1. hexagonal Au2Ag7 (P-62m): r²SCAN-L (remark: doubtful: it includes the strain energy of another functional's geometry) E_f -0.02 eV per atom